Q: What does a switching path (energies and Berry phases in r2SCAN+U) give for rhombohedral WO3 in R3c?
A: The ideal switching field is 6.6 MV/cm.

Task: estimate the a symmetry test for polarity (on r2SCAN+rVV10's structure) result for rhombohedral K2SnO6H6 in R-3.
Answer: ideal switching field 0.0 MV/cm

Task: estimate the a switching path (energies and Berry phases in r2SCAN+rVV10) result for monoclinic H5O2F in P21.
Answer: ideal switching field 23.0 MV/cm

Task: estimate the a switching path (energies and Berry phases in r2SCAN) result for monoclinic MoNbNaO6 in P21.
Answer: ideal switching field 29.5 MV/cm

Task: estimate the a symmetry test for polarity (on r2SCAN+rVV10's structure) result for tetragonal BiMgNa in P4/nmm.
Answer: ideal switching field 0.0 MV/cm, ideal switching field over the depolarising field P/ε0 0.0 % and depth of the polar well as a share of the barrier 0.0 %